First-principles data

When the (010) facet of orthorhombic Be2Ge5N8 in Pmn2_1, orthorhombic is calculated with DFT (r2SCAN), the surface energy is 1.20 J/m2.
When the (211) facet of cubic CaNiGa3 in Pm-3m, cubic (no spin) is calculated with DFT (r2SCAN) (remark: perhaps lowered by a distortion), the surface energy is 0.78 J/m2.
When the (110) facet of monoclinic ordered Cd0.375Zn0.625Br2 in C2, monoclinic is calculated with r2SCAN+rVV10, the surface energy is 0.25 J/m2.
We ran DFT (r2SCAN) on the (110) facet of cubic Pt2Ga in Fm-3m, cubic and found that its surface energy is 1.63 J/m2.
We ran DFT (r2SCAN) on the (011) facet of orthorhombic ScIrS3 in Pnma, orthorhombic (remark: perhaps lowered by a distortion) and found that its surface energy is 0.84 J/m2.
When the (010) facet of monoclinic AlCr2Nb3O12 in P2/c, monoclinic is calculated with DFT (r2SCAN), the surface energy is 1.32 J/m2.
When the (110) facet of cubic BaSrHgSn in F-43m, cubic is calculated with DFT (r2SCAN), the surface energy is 0.55 J/m2.
When the (212) facet of tetragonal ZnAl2SnN4 in P-42m, tetragonal is calculated with DFT (r2SCAN) (remark: may be polar), the surface energy is 2.33 J/m2.